When Ge2SbGaTe5 (P3m1) (under biaxial strain of +1.5% in the (0001) plane) is calculated with rev-vdW-DF2, the strain energy per atom is 2.400 meV/atom and the avg. in-plane stress (+ = tension) is 0.930 GPa.

We ran PBEsol on InGa3O6 (Cm) (at 3 GPa) and found that its longest Ga–neighbour distance in the first coordination sphere is 2.076 Å and its relative change in volume ΔV/V0 is -7.613 %.

When Pb3SeO6 (Cmcm) is calculated with r2SCAN, the average electron effective mass is 0.57 mₑ.

We ran LDA on CsCl-type LaZn (Pm-3m) (under biaxial strain of -2% in the (111) plane) (remark: without LO-TO splitting) and found that its highest Γ-point phonon frequency is 131 cm-1.

When low cristobalite (silica) is calculated with PBE, the total-energy difference E − E_C2221 is -0.44 meV/atom.

When t-zirconium dioxide (under biaxial strain of +1% in the (110) plane) is calculated with PBEsol, the calculated electronic band gap is 3.99 eV. In the lab, unstrained ZrO2 (tetragonal, P42/nmc) shows a band gap of 5.8 eV.

When Ga3Al3NAs5 (Pmm2) is calculated with optB88-vdW, the harmonic mean of the directional hole effective masses is 0.140 mₑ.

We ran PBEsol on SrPbGe2O6 (P4/mmm) and found that its frequency of the lowest Γ-point optical mode (negative values denote imaginary frequencies) is -101.3 cm-1.

When γ-TiCu (+0.8% [100] uniaxial strain) is calculated with PBE, the density of states N(E) averaged over approximately EF ± 0.2 eV is 0.625 states/eV per atom, the average vF is 3.757 10⁵ m/s, the strain energy per atom is 0.181 meV/atom and the uniaxial stress σ (positive in tension) is 0.836 GPa.

We ran PBE on CaB2PtO6 (R-3) (under biaxial strain of +1.5% in the (10-10) plane) and found that its strain energy per atom is 2.699 meV/atom and its avg. in-plane stress (+ = tension) is 2.913 GPa.

When Sr3ZrHfTiO9 (Amm2) is calculated with LDA, the calculated electronic band gap is 2.56 eV.

We ran r2SCAN on NaCuAs (P63/mmc) and found that its atomic volume is 20.1 Å3/atom.

When Ba2AlVO6 (Pmm2) (constrained to the Ba2FeVO6 lattice) is calculated with PBEsol, the average nearest-neighbor distance ⟨dNN⟩ is 2.025 Å and the mean Al-site bond distance (CN = 6) is 2.026 Å.

We ran MACE-MPA-0 (machine-learned potential) on Zr3NbTi4Si8 (Pmm2) and found that its atomic volume is 16.1 Å3/atom.

We ran PBEsol on ZrNb3C4 (R-3m) (under biaxial strain of +1% in the (0001) plane) and found that its lattice strain perpendicular to the (0001) planes is -0.698 %.

We ran PBE on TaWN2 (Imm2) (+1.5% biaxial strain in (001), no Poisson relaxation) and found that its average nearest-neighbor distance ⟨dNN⟩ is 2.222 Å, its smallest first-neighbour distance of tantalum is 2.239 Å and its longest Ta–neighbour distance in the first coordination sphere is 2.242 Å.

We ran PBEsol on Y2TaPO8 (Cm) (remark: doubtful: it includes the strain energy of another functional's geometry) and found that its E_form is -2.98 eV/atom.

We ran PBE on Y3Sc2AlN6 (P3m1) (-1.2% uniaxial strain along [11-20]) and found that its atomic volume is 12.5 Å3/atom.

When AlB3N4 (Pmm2) (at 4 GPa) is calculated with PBE+D3(BJ), the longest Al–neighbour distance in the first coordination sphere is 1.693 Å and the relative change in volume ΔV/V0 is -8.434 %.

We ran PBEsol on Zr2SiGeO8 (Imm2) and found that its harmonic mean of the directional hole effective masses is 1.740 mₑ.

When ordered Mg0.5Zn0.5Te (P-4m2) (+3% biaxial strain in (001), no Poisson relaxation) is calculated with PBEsol, the average nearest-neighbor distance ⟨dNN⟩ is 2.734 Å, the smallest first-neighbour distance of zinc is 2.704 Å and the longest Zn–neighbour distance in the first coordination sphere is 2.704 Å.

When a 2D sheet of CoCrS2Br2 is calculated with optB88-vdW, the density of states N(E) averaged over approximately EF ± 0.2 eV is 0.239 states/eV per atom, the spin polarization ratio near the Fermi energy is 28.25 % and the maximum local spin moment is 2.947 Bohr magnetons.

When WCrGe2Si2 (Amm2) (-1% biaxial strain in the (100) plane) is calculated with MACE-MPA-0 (machine-learned potential), the strain energy per atom is 3.971 meV/atom and the avg. in-plane stress (+ = tension) is -4.784 GPa.

We ran PBEsol on MnPd (Pm-3m) (remark: not the ground state) and found that its magnetic moment is 2.22 μB/atom.